First-principles data

With AM05, we obtain for monoclinic Sn2GeTe2Se2 in C2/m (remark: doubtful: it includes the strain energy of another functional's geometry) an energy of mixing from Sn2GeTe4 and Sn2GeSe4 in the C2/m structure of 18.90 meV/atom.